Calculated properties

Calculations on AlCrN2 (R-3m) with r2SCAN meta-GGA yield a calculated band gap of 2.08 eV.

Calculations on Ca7Au3 (P63mc) with r2SCAN meta-GGA yield a calculated band gap of 0.00 eV.

Calculations on tetragonal ordered Ba₀.₂₅Ca₀.₇₅O (I4/mmm, No. 139) with HSE06 hybrid DFT yield a calculated band gap of 3.94 eV.

Calculations on cubic Nb₃Sb₂Te₅ (I4̄3m, No. 217) with r2SCAN meta-GGA yield a calculated band gap of 1.05 eV.

Calculations on monoclinic V₅F₁₂ (P2, No. 3) with r2SCAN+U yield a calculated band gap of 0.24 eV.

Calculations on trigonal ordered K₀.₅Li₀.₅BeAs (P3̄m1, No. 164) with HSE06 hybrid DFT yield a calculated band gap of 1.96 eV.

With r2SCANh, we obtain for Na3GaTiO5 (Pna21) a calculated band gap of 4.73 eV.

Calculations on cubic Pt₃Cu₃Al₂ (Pn3̄m, No. 224) with GGA-PBE yield a calculated band gap of 0.00 eV.

Calculations on cubic RbZnBr₃ (Pm3̄m, No. 221) with HSE06 hybrid DFT yield a calculated band gap of 1.46 eV.

With HSE06 hybrid DFT, we obtain for ilmenite-type ZnGeO₃ a calculated band gap of 4.43 eV.

With DD-RSH-CAM with spin-orbit coupling, we obtain for cubic Tl₂TeCl₆ (Fm3̄m, No. 225) a calculated band gap of 3.80 eV.

Calculations on hexagonal Ti₃V₃Ge₂B (P6̄2m, No. 189) (spin polarisation off) with r2SCAN meta-GGA yield a calculated band gap of 0.00 eV.

Calculations on triclinic AuMo₃SeI₅ (P1̄, No. 2) with HSE06 hybrid DFT yield a calculated band gap of 2.27 eV.

Calculations on trigonal La₂PH₃ (P3̄m1, No. 164) with r2SCANh yield a calculated band gap of 1.72 eV.

With HSE06 hybrid DFT, we obtain for orthorhombic RbMnFeSe₃ (C222₁, No. 20) a calculated band gap of 1.50 eV.

With DD-r2SCANH, we obtain for orthorhombic Be₂B₂O₅ (Ima2, No. 46) a calculated band gap of 9.63 eV.

With DD-r2SCANH with spin-orbit coupling, we obtain for rhombohedral Sr₂PCl (R3̄m, No. 166) a calculated band gap of 2.84 eV.

Calculations on NiCoF6 (P21/c) with r2SCAN+U yield a calculated band gap of 1.62 eV.

With HSE06 hybrid DFT, we obtain for RhNbO4 (Cmmm) a calculated band gap of 1.72 eV.

Calculations on tetragonal Bi₂O₃ (P4₂/mnm, No. 136) with HSE06 hybrid DFT yield a calculated band gap of 1.76 eV. In the lab, Bi2O3 (phase not stated) shows a band gap of 2.8 eV (300 K, direct).

Calculations on monoclinic PtAl₂Br₈ (C2/m, No. 12) with HSE06 hybrid DFT yield a calculated band gap of 3.26 eV.

With HSE06 hybrid DFT, we obtain for trigonal ThHf₂Te₆ (P3̄1m, No. 162) a calculated band gap of 0.89 eV.

With r2SCAN meta-GGA, we obtain for tetragonal Fe₂NiPd (P4/mmm, No. 123) a calculated band gap of 0.00 eV.

With HSEsol, we obtain for orthorhombic Rb₂PtS₂ (Immm, No. 71) a calculated band gap of 2.37 eV.